First-principles data

PBE+D3(BJ)-ATM run on Pt2SnTe6 (space group P-3m1, No. 164), under uniaxial strain of -1% in the [1-100] direction finished: density of states within about 0.2 eV of the Fermi energy = 0.481 states/eV per atom, elastic strain energy = 0.613 meV per atom, uniaxial stress (+ tensile, − compressive) = -0.734 GPa
DFT-PBEsol run on ordered BaHf0.5Zr0.5O3 (space group P4/mmm, No. 123), biaxially strained by -2.4% in the (110) plane finished: harmonic mean of the directional hole effective masses = 1.226 m_0, elastic strain energy = 19.03 meV per atom, direction-averaged in-plane stress σip (positive for tension) = -8.889 GPa
r²SCAN+D3(BJ)-ATM run on LiNbS3 (space group R3c), -4.5% biaxial strain in the (0001) plane (remark: doubtful) finished: electron effective mass = 1.02 m_0
PET-MAD-S 1.6 (machine-learned potential) run on beta-silicon nitride, under 8 GPa pressure finished: frequency of the lowest Γ-point optical mode (negative values denote imaginary frequencies) = 174.2 cm^-1
DFT-PBEsol run on fluorite-type strontium fluoride, biaxially strained by +1.6% in the (110) plane finished: theoretical min. direct gap = 6.814 eV
DFT-PBEsol run on Ge2Bi2Se5 (space group Cm, No. 8) finished: volume = 27 Å³/atom
DFT-PBEsol run on Mn2As (space group P4/nmm), +1.2% uniaxial strain along [110] finished: mean lateral strain ε_lat = -0.250 %
DFT-PBEsol run on BaY2MnO5 (space group Immm, No. 71), under uniaxial strain of +0.8% in the [100] direction finished: unit-cell parameter a = 3.787 Å, b-axis length = 5.736 Å, lattice parameter c = 11.39 Å, crystallographic density Dx = 6.043 g/cm³, mean distance to the closest neighbouring atom = 2.206 Å, shortest Y–X distance (X in the first shell) = 2.215 Å